crystal & space group & functional & remark & formation energy per atom [eV per atom] & measured \\
\hline
Sn7STe6 & No. 166 & MACE-MPA-0 (machine-learned potential) & - & -0.32 & - \\
W2RuNi & No. 25 & AM05 & - & 0.06 & - \\
MoNi3 & No. 47 & HSE06 & - & 0.17 & - \\
Mn2SnNi9 & No. 164 & r2SCAN & - & -0.16 & - \\
Ti4AuCu & No. 123 & r2SCAN & - & -0.25 & - \\
NaLi2AgSr2S4 & Cm & r2SCAN & - & -1.63 & - \\
HfZrSe10 & Amm2 & SCAN+rVV10 & - & -0.75 & - \\
Ga2AlN2Sb & No. 8 & PET-OMat-S (machine-learned potential) & - & -0.31 & - \\
CsBiS2 & No. 160 & PET-OMat-S+D3(BJ) (machine-learned potential) & - & -0.89 & - \\
Co3Pt & Pm-3m & r2SCAN & - & -0.11 & - \\
ordered K0.5Rb0.5BiS2 & No. 5 & AM05 & - & -0.83 & - \\
Ti2CoIr3 & No. 166 & PBEsol & - & -0.43 & - \\
HfSnS4 & No. 82 & r2SCAN & - & -0.93 & - \\
Pt2Si & P-62m & MS2 & doubtful: it includes the strain energy of another functional's geometry & -0.55 & Pt2Si (I4/mmm): formation enthalpy = -213 kJ/mol (298 K) \\
Hg6SeS5 & P1 & r2SCAN+D3(BJ) & - & -0.29 & - \\
GePtO4 & I41md & HSE06 & doubtful: it includes the strain energy of another functional's geometry & -1.15 & - \\
ZnSnP2 & No. 160 & HSE06 & - & -0.20 & ZnSnP2 (I-42d): formation enthalpy = -86.6 kJ/mol \\
Na2CaPbBr6 & No. 146 & PET-OMAD-S (machine-learned potential) & - & -1.61 & - \\
RbAgS & No. 194 & SCAN & - & -0.79 & - \\
Mg2HgZn3Se6 & No. 156 & SevenNet-l3i5 (machine-learned potential) & - & -0.78 & - \\
ordered Hf0.5Ti0.5Rh3 & No. 123 & PBEsol & - & -0.68 & - \\
SrGe4O9 & No. 5 & r2SCAN & - & -2.08 & - \\
SrHfF6 & No. 166 & r2SCAN+rVV10 & - & -4.14 & - \\
CaScSb & P4/nmm & HSE06 & doubtful: it includes the strain energy of another functional's geometry & -0.92 & - \\